Calculated properties

Compound; Case; Theory; Remark; Result
bare (110) face of InP; "surface In atom (bonded to 3 P, and to O of the adsorbate; 0.5 Å below the adsorbate-free surface's top heavy atom) beside intact adsorbed MeOH, at a coverage of 0.68/nm²"; r2SCAN ΔSCF on r2SCAN+rVV10 geometries; "its lab check passed, but had no case like this; its calibration, in a metal, may not carry over"; indium 3d5/2 ionisation energy referred to the adsorbate-free surface's vacuum level after calibration against a single measured line 449.33 eV
Mo(110) with one threefold-site O atom per two top-layer Mo atoms (2×1 periodicity); "In atom (in CH3In; bonded to C, and to 3 Mo of the surface) of reacted InMe3 (split into CH3In (on Mo) and 2 × CH3 (on Mo)), at a coverage of 0.89/nm²"; r2SCAN ΔSCF on r2SCAN+rVV10 geometries; "its lab check passed, but had no case like this; its calibration, in a metal, may not carry over; other products may be lower"; In 3d5/2 binding energy (referenced to the Fermi level, calibrated to one measured line) 444.59 eV
bare amorphous InGaZnO4; "surface In atom (bonded to 3 O, and to F of the adsorbate; 0.7 Å below the adsorbate-free surface's top heavy atom) beside reacted NF3 (split into NO (with O from the slab, on O), F (on In and Zn) and 2 × F (on Ga)), coverage 0.86 per nm²"; HSE06 ΔSCF on r2SCAN+rVV10 geometries; "its lab check passed, but had no case like this; one small patch, and a learned potential made the glass; its calibration, in a metal, may not carry over; other products may be lower"; indium 3d5/2 ionisation energy referred to the adsorbate-free surface's vacuum level after calibration against a single measured line 451.40 eV
Si(100)-(2×1), with one H on each dimer atom; "In atom (in CH3In; bonded to C, and to 2 Si of the surface) of reacted InMe3 (split into CH3In (on Si) and 2 × CH3 (on Si)), coverage 0.85 per nm²"; PBEsol ΔSCF on r2SCAN+rVV10 geometries; "its lab check passed, but had no case like this; its calibration, in a metal, may not carry over; other products may be lower"; indium 3d5/2 ionisation energy referred to the adsorbate-free surface's vacuum level after calibration against a single measured line 449.04 eV
clean (111) facet of bixbyite-structured In2O3; "surface In atom (bonded to 5 O, and to S of the adsorbate; 0.8 Å below the adsorbate-free surface's top heavy atom; one of 2 alike) beside reacted EtSH (split into C2H5S (on In) and H (on O)), at a coverage of 0.56/nm²"; HSE06 ΔSCF on r2SCAN+rVV10 geometries; "its lab check passed, but had no case like this; its calibration, in a metal, may not carry over; other products may be lower"; indium 3d5/2 ionisation energy referred to the adsorbate-free surface's vacuum level after calibration against a single measured line 449.41 eV
uncovered (111) face of CoSi2 with a terminal silicon–cobalt–silicon trilayer; "In atom (in Cl2In; bonded to 2 Cl, and to Co and 2 Si of the surface) of reacted InCl3 (split into Cl2In (on Co and Si) and Cl (on Co and Si)), at a coverage of 0.91/nm²"; PBEsol ΔSCF on r2SCAN+rVV10 geometries; "its lab check passed, but had no case like this; its calibration, in a metal, may not carry over; other products may be lower"; In 3d5/2 binding energy (referenced to the Fermi level, calibrated to one measured line) 444.54 eV
amorphous SiO2 with a surface OH density of 4.1 nm⁻²; In atom (bonded to 3 O of the surface) of the adsorbed product of the step O-H* + (O)2InMe* → (O)3In* + CH4 (earlier: InMe3 binds at O-H and loses Me as CH4, then the grafted group loses Me as CH4 to another O-H), at a coverage of 0.69/nm²; PBEsol ΔSCF on r2SCAN+rVV10 geometries; "its lab check passed, but had no case like this; one small patch, and a learned potential made the glass; the surface is metastable, as it has a lower form; its calibration, in a metal, may not carry over; the product may have lower forms"; indium 3d5/2 ionisation energy referred to the adsorbate-free surface's vacuum level after calibration against a single measured line 452.13 eV
Cu(111) (clean surface); "In atom (in C6H15InN; bonded to 2 C, and to 3 Cu of the surface) of reacted (3-dimethylaminopropyl)dimethylindium (split into C6H15InN (on Cu) and CH3 (on Cu)), at a coverage of 1.14/nm²"; RPBE ΔSCF on r2SCAN+rVV10 geometries; "its lab check passed, but had no case like this; its calibration, in a metal, may not carry over; other products may be lower"; In 3d5/2 binding energy (referenced to the Fermi level, calibrated to one measured line) 443.71 eV
bare TiN(100); In atom (bonded to 3 C, and to N of the surface) of intact adsorbed InMe3, coverage 0.86 per nm²; RPBE ΔSCF on r2SCAN+rVV10 geometries; "its lab check passed, but had no case like this; its calibration, in a metal, may not carry over; the hole is probably overscreened in this small cell"; In 3d5/2 binding energy (referenced to the Fermi level, calibrated to one measured line) 444.91 eV
bare (110) face of InAs; "surface In atom (bonded to 3 As; 0.7 Å below the surface's top heavy atom; one of 6 alike)"; HSE06 ΔSCF on r2SCAN+rVV10 geometries; its calibration, in a metal, may not carry over; binding energy Eb of the indium 3d5/2 level with respect to the vacuum level on a scale anchored to one measured peak 449.32 eV
gaseous indium trichloride (InCl3); In atom (bonded to 3 Cl), isolated molecule; HSE06 ΔSCF on r2SCAN+rVV10 geometries; "its lab check passed, but lacked some of these elements; its calibration, in a metal, may not carry over"; binding energy Eb of the indium 3d5/2 level with respect to the vacuum level on a scale anchored to one measured peak 453.34 eV
β-Si3N4(0001) termination carrying 6.0 NH2 + 6.0 NH per nm²; In atom (bonded to 3 Cl, and to N of the surface) of intact adsorbed InCl3, at a coverage of 0.67/nm²; HSE06 ΔSCF on r2SCAN+rVV10 geometries; "its lab check passed, but had no case like this; its calibration, in a metal, may not carry over"; indium 3d5/2 ionisation energy referred to the adsorbate-free surface's vacuum level after calibration against a single measured line 449.76 eV
amorphous Al2O3 with 7.2 F per nm²; "In atom (in C2H6In; bonded to 2 C, and to 2 F of the surface) of reacted InMe3 (split into C2H6In (on F) and CH3 (on Al)), coverage 0.90 per nm²"; r2SCAN ΔSCF on r2SCAN+rVV10 geometries; "its lab check passed, but had no case like this; one small patch, and a learned potential made the glass; the surface is metastable, as it has a lower form; its calibration, in a metal, may not carry over; other products may be lower"; indium 3d5/2 ionisation energy referred to the adsorbate-free surface's vacuum level after calibration against a single measured line 452.41 eV
bare (110) face of NiAl; In atom (bonded to 3 Cl, and to Ni of the surface) of intact adsorbed InCl3, at a coverage of 1.08/nm²; PBEsol ΔSCF on r2SCAN+rVV10 geometries; "its lab check passed, but had no case like this; its calibration, in a metal, may not carry over"; In 3d5/2 binding energy (referenced to the Fermi level, calibrated to one measured line) 444.37 eV
TiSi2(001) (Strukturbericht C54, clean surface); In atom (bonded to 3 C, and to 2 Si of the surface) of intact adsorbed InMe3, at a coverage of 0.64/nm²; r2SCAN ΔSCF on r2SCAN+rVV10 geometries; "its lab check passed, but had no case like this; the thin slab distorts; the surface is metastable, as it has a lower form; its calibration, in a metal, may not carry over; at best metastable, as a reacted form is lower"; In 3d5/2 binding energy (referenced to the Fermi level, calibrated to one measured line) 443.83 eV
amorphous HfO2 with 6.7 OH per nm²; In atom (bonded to 3 C, and to O of the surface) of intact adsorbed InMe3, coverage 0.84 per nm²; HSE06 ΔSCF on r2SCAN+rVV10 geometries; "its lab check passed, but had no case like this; one small patch, and a learned potential made the glass; its calibration, in a metal, may not carry over"; indium 3d5/2 ionisation energy referred to the adsorbate-free surface's vacuum level after calibration against a single measured line 447.97 eV